Simulation summary

Calculations on a random solid solution of ZnGe$_{0.75}$Si$_{0.25}$As$_2$ [I$\bar{4}$2d] with HSE06 hybrid DFT yield an E$_c$(k) − E$_{VBM}$ at zone-boundary k = (0.5, 0.5, 0) of 1.45 eV.
With HSE06 hybrid DFT, we obtain for a random solid solution of Sr$_{0.25}$Ba$_{0.75}$Bi$_2$Ta$_2$O$_9$ [I4/mmm] (remark: The cell didn't keep the structure that is given, since the atoms of one kind of site moved 0.51 Å together, so its values are those of a distorted form) an E$_c$(k) − E$_{VBM}$ at zone-boundary k = (0, 0, 1) of 3.75 eV.